First-principles data

formula  system  theory  remark  ¹⁷O quadrupolar coupling constant C_Q [MHz]
amorphous form of InGaZnO4  O atom (bonded to 1 In and 3 Zn; 2.88 Å from the defect) at an O vacancy holding one H (charge -1; as H on metal; the missing O was bonded to 1 Ga and 2 Zn; nearest metals Zn at 1.9 Å, Ga at 2.0 Å, Zn at 2.1 Å, Ga at 2.6 Å and Zn at 2.9 Å)  HSE06 on r2SCAN geometries  such values missed their lab check; a learned potential made the glass; metals trap two of the electrons, and in HSE06 such forms are almost never as stable as charge +1; includes a lasting rearrangement of the glass  -2.36